With r²SCAN, we obtain for cubic Cu3ZnO4 (space group #225) a theoretical band gap of 0.00 eV.